Computed values

At the PW6B95-D3(BJ)//ωB97X-D3(BJ) level, the encounter complex of PtCl2(CO)2 and H2O en route to the oxidative-addition product PtH(OH)Cl2(CO)2 in the gas phase (singlet spin state) (remark: not checked against measurements) shows an enthalpy relative to the separated reactants at 298 K of -19.4 kJ mol⁻¹.

According to RPBE//rev-vdW-DF2, the Mo(HF)(NH)F4 adsorbate on the mixed molybdenum/nitrogen termination of beta-Mo2N(001) (remark: the same calculation in rev-vdW-DF2 missed its lab check; a bond is so stretched that an adsorbate may be little more than its pieces; some starts fell apart, so it may be short-lived) has a formation energy (reference phases: Mo(s), HF(g), NH3(g), H2(g)) of -2.43 eV.

At the DD-r²SCAN level, Au on Ge's site in diamond-cubic Ge (Fd-3m) (net spin 0 μB at charge +1 and 1 μB at charge 0) (remark: the spin is unsure; depends on the cell's size) shows a mass-weighted displacement ΔQ between charge states +1 and 0 of 2.23 amu^½ Å and a largest single-atom relaxation between charge states +1 and 0 of 0.08 angstrom.

At the LAK on r²SCAN geometries level, an O atom (bonded to 3 In and 1 Zn; 3.03 Å from the defect) (the lower in coupling of 2 such) at interstitial H (charge -1; as H on metal; nearest metals Zn at 1.7 Å, In at 1.8 Å, Zn at 3.0 Å, In at 3.2 Å and In at 3.3 Å) in a-InZnO (In:Zn = 2:1) (remark: such values missed their lab check; a learned potential made the glass; usually not the lowest form at this charge) shows a nuclear quadrupole coupling constant C_Q of ¹⁷O of 2.56 MHz.

According to ωB97M-V//ωB97X-D3(BJ), gaseous ZrS (name: zirconium monosulfide) (remark: a ground state's spin is unsure; spin-contaminated) has a singlet-to-triplet electronic energy change of 0.11 eV.

At the one-shot HSE06 on r²SCAN+rVV10 orbitals and geometries level, a free-standing (112) slab of tetragonal (P42/nmc) Hf0.5Zr0.5O2 with 8 cation layers (indexed using lattice parameters 3.6, 3.6 and 5.2 Å, Hf planes alternating with Zr planes, 3 additional peroxidic O per 37 Å² on each of the two surfaces) (remark: not checked against measurements; it may have no barrier to the lower form; rough, as the bare film leaves this phase; only metastable) shows a surface peroxide formation energy E_f per extra O atom (bare slab reference, O2 reservoir, negative if favorable) of 0.625 eV.

According to r²SCAN+rVV10, Si2H6 adsorbed on Si(100)-(2×1), with one F on each dimer atom (coverage 0.85 per nm², intact) (remark: not checked against measurements; at best metastable, as a reacted form is lower in r2SCAN+rVV10) has an adsorbate binding energy Eb (more negative = stronger binding) of -0.39 eV.

According to DFT (r2SCAN), As-doped 4H-SiC (P6₃mc, 0.781% of C sites substituted, 3.8×10²⁰ cm⁻³) (ordered neutral h-site dopants, 4 Si neighbors, undoped-host lattice (r2SCAN), site sym. 3m, w/o SOC) (remark: the same calculation in HSE06 missed its lab check; another form is close in energy, and other methods may prefer it) has a theoretical ΔEg (undoped host, same electron density, jellium background) of -0.003 eV, an optical effective mass of the undoped host with the same number of electrons added in a jellium background of 0.407 m_e and an unscreened free-carrier plasma energy of the undoped crystal with as many electrons and a uniform neutralising background of 1.13 eV.